Simulation summary

PET-OMat-S (machine-learned potential) predicts that tetragonal In2Mg6Sr in P4/mmm has a formation energy of -0.14 eV/atom.
PET-OMat-S (machine-learned potential) gives tetragonal GaIn2Sb3 in I-4m2 a bulk modulus of 37 GPa.
LDA predicts that trigonal S7SeSn2Ta2 in P3m1 (+1.5% uniaxial deformation along [11-20], cell otherwise fixed) has a density of states within about 0.4 eV of the Fermi level of 0.329 states/eV per atom.
PET-OMat-S (machine-learned potential) gives HfTaWMo in Cmm2 a formation energy of 0.04 eV/atom.
r2SCAN predicts that tetragonal Co3Fe2Mn in P4/mmm (biaxial ε∥ = +1.2%, (110) plane) has a lattice constant a of 2.849 Å, a lattice constant c of 8.658 Å, a density of 8.116 g/cm³, a mean distance to the nearest neighbour of 2.441 Å, a shortest distance from Co to its first shell of neighbours of 2.419 Å and a longest distance from Co to its first shell of neighbours of 3.044 Å.
r2SCAN gives orthorhombic AlTa5 in Cmmm a density of 14.62 g/cm³, a mean distance to the nearest neighbour of 2.815 Å, a lattice constant a of 4.520 Å, a lattice constant b of 13.62 Å, a lattice constant c of 3.439 Å and a mean distance from the Ta site to its first shell of neighbours of 3.009 Å.
PET-OMAD-S (machine-learned potential) gives double perovskite GeLa2MgO6 (under 20 GPa) a lowest optical phonon at the zone centre (negative if imaginary) of 108.4 cm⁻¹.
r2SCAN gives orthorhombic AlSc3Si2 in Immm a lowest optical phonon at the zone centre (negative if imaginary) of 155.7 cm⁻¹.